{"formula": "CuAu-ordered InAlAs2", "sg": "P-4m2", "case": "As vacancy", "xc": "r2SCAN+rVV10 with HSE06 band edges", "remark": "further charges may be stable", "(1+/1-) transition level above the valence band [eV]": 1.07, "(1+/1-) transition level below the conduction band [eV]": 0.46}
{"formula": "ErAgSe2", "sg": "P212121", "xc": "r²SCAN", "remark": "4f levels left out", "convex hull distance ΔE_hull [meV atom⁻¹]": 6, "ρ [g/cm3]": 7.39, "experiment": "density = 7.32 g/cm³ (directly measured, not X-ray density)"}
{"formula": "L21 AlCu2Ti(111)", "case": "half a plane of Cu termination above Al", "xc": "r²SCAN", "work function Φ [eV]": 3.97}
{"formula": "AlTa2O6", "sg": "P42/mnm", "case": "(001) surface, ending in TaO2 over AlO2", "xc": "r²SCAN", "surface energy per unit area [J/m^2]": 1.86}